Calculations on the (010) surface of Sc2Ga3AlN6 (Cmmm) (19.2 Å film) with r²SCAN+rVV10 yield a VBM depth below vacuum of 3.99 eV.
Calculations on a neutral Au_Ag center in Au3Ag (No. 25) (32-atom supercell) with HSE06 yield a density of states N(E) averaged over approximately E_F ± 0.4 eV of 0.217 states/eV per atom.
With vdW-DF2, we obtain for the YAgSnTe3 (001) surface (No. 11) (9.4 Å thick) a VBM depth below vacuum of 5.46 eV.
Calculations on the epsilon-Fe3Ge (10-11) surface (9.0 Å thick) with PET-OMat-S (machine-learned potential) yield a surface energy per unit area of 1.90 J/m².
Calculations on the NbRu4CuAl4 (010) surface (No. 38) (6.3 Å thick) with PBEsol yield a workfunction of 4.78 eV.
Calculations on the HfZrVN3 (010) surface (No. 44) (8.9 Å thick) with HSE06 yield a net magnetic moment μ of 0.38 μ_B/atom.
Calculations on the SrGa2Si2 (11-20) surface (No. 164) (4.2 Å thick) with r2SCAN yield a mean NN distance of 2.586 Å, a geometric slab thickness excluding atomic radii of 2.406 Å and a shortest nearest-neighbor distance of 2.440 Å.
With r2SCAN, we obtain for a neutral Si_Pd center in ZrPdSi (No. 62) (24-atom host supercell, chemical potentials taken from the elemental phases) a defect formation enthalpy ΔH_f of 1.73 eV.
With WC, we obtain for the CaCu2As2 (100) surface (No. 129) (8.2 Å thick) a computed electronic band gap of 0.00 eV.
Calculations on a neutral Ac_K center in KAcSeTe (No. 160) (28-atom supercell) with r2SCAN yield a mean outward displacement of first-shell atoms from the defect site of -0.165 Å and a max. displacement of host atoms of 0.210 Å.
With HSE06, we obtain for the Sn2GeSe3 (11-20) surface (No. 156) (4.1 Å thick) a computed E_g^dir of 1.902 eV.
Calculations on a neutral V_Y center in YGa2Sb (No. 123) (32-atom supercell) with r²SCAN+D3(BJ)+SOC yield a density of states N(E) averaged over approximately E_F ± 0.4 eV of 0.429 states/eV per atom.
Calculations on a neutral As_i center in BaVAsO6 (No. 149) (27-atom host supercell, chemical potentials taken from the elemental phases) with HSE06 (remark: doubtful: it includes the strain energy of another functional's geometry) yield a defect formation enthalpy ΔH_f of 0.13 eV.
With mTASK, we obtain for the Ge5Te6 (110) surface (No. 12) (5.8 Å thick) (remark: doubtful: the cells may differ in a second way, such as a distortion that only some of them made, so their differences needn't come from the stated change) a computed electronic band gap of 0.00 eV.
With LDA, we obtain for the (001) surface of Zr6N2O (Pnnm) (4.9 Å film) a workfunction of 3.40 eV.
As measured, undoped Cu2ZnSiS4 (orthorhombic, wurtzite-derived, Pmn21) has a band gap of 2.94 eV. With r²SCAN+SOC, we obtain for Te substituting for Zn in Cu2ZnSiS4 (Pmn21) (1 in 4) a computed widest DOS gap near the Fermi level E_F of 0.873 eV and a computed energy separation between the highest filled and lowest empty states of 0.873 eV.
Calculations on the Ca3Mg4 (0001) surface (No. 176) (8.2 Å thick) with rMS-RPBEl yield a density of states N(E) averaged over approximately E_F ± 0.2 eV of 0.868 states/eV per atom.
Calculations on the ordered Rb0.5Na2.5As (010) surface (No. 71) (8.9 Å thick) with HSE06 yield a mean NN distance of 2.987 Å, a geometric slab thickness excluding atomic radii of 7.428 Å and a shortest nearest-neighbor distance of 2.837 Å.
Calculations on an Al_Ta center in anti-CdI2-type Ta2C (1/18 substitution) with r2SCAN yield an a-axis lattice constant of 3.104 Å, a c lattice constant of 4.935 Å, a doped-site bond distance d_avg, averaged over the 3 nearest neighbours of 2.252 Å and a ΔV_atom/V_atom of -0.595 %.
With PBEsol, we obtain for the Ta3WMo2 (110) surface (No. 123) (6.8 Å thick) a workfunction of 4.76 eV.
With r²SCAN+D3(BJ)-ATM, we obtain for a neutral S-on-Te antisite in a sheet of Ga2TeS (32-atom cell) (remark: doubtful) a CBM depth below vacuum of 4.10 eV.
Calculations on CdBeHg2Te4 (No. 121) with PBEsol yield an electron effective mass m* of 0.04 mₑ.
With SevenNet-l3i5 (machine-learned potential), we obtain for LaIrRhSb2 (No. 129) a stiffness matrix element C44 of 4.28 GPa and a ν (Hill average) of 0.448.
Calculations on a (0001) film of Co (about 10 Å thick, with Ir for the outermost Co) with r2SCAN yield a density of states N(E) averaged over approximately E_F ± 0.2 eV of 0.991 states/eV per atom, a spin polarization near the Fermi level of -44.54 % and a largest atomic spin magnetic moment of 1.988 Bohr magnetons.
With PBEsol, we obtain for the La3Fe2B2N3 (100) surface (No. 139) (5.5 Å thick) a density of states N(E) averaged over approximately E_F ± 0.2 eV of 0.535 states/eV per atom, a spin polarization near the Fermi level of -11.85 % and a largest atomic spin magnetic moment of 2.176 Bohr magnetons.
With vdW-DF3-opt1, we obtain for a Na_Li center (site 2 of 3) in Li7TaO6 (No. 146) (1/14 substitution) a computed widest DOS gap near the Fermi level E_F of 4.465 eV and a computed energy separation between the highest filled and lowest empty states of 4.465 eV.
Calculations on Pd13B2 (No. 2) with r2SCAN yield an a-axis lattice constant of 4.899 Å, a unit-cell edge length b of 6.302 Å and a c lattice constant of 7.593 Å.
With HSE06, we obtain for NbV2Mo (No. 123) a density of states N(E) averaged over approximately E_F ± 0.4 eV of 1.067 states/eV per atom.
Calculations on a neutral V_Cs center in Cs2NaMnH6 (No. 164) (30-atom supercell) with r2SCAN yield a mean outward displacement of first-shell atoms from the defect site of 0.162 Å and a max. displacement of host atoms of 0.321 Å.
Calculations on the Zn2SnAs3 (010) surface (No. 9) (6.1 Å thick) with HSE06 yield a workfunction of 5.75 eV.
Experimentally, BN (P-6m2) has a = 2.504, c = 6.674 Å (α-BN, graphite type). Calculations on BN (No. 187) with r²SCAN+rVV10 (remark: doubtful) yield a c lattice constant of 6.507 Å.
With r2SCAN, we obtain for a slab cut parallel to the (100) plane of Au3Ag8 (roughly 9 Å in thickness, a {510} face of the cubic parent, outermost silver substituted with zinc) a workfunction of 4.25 eV.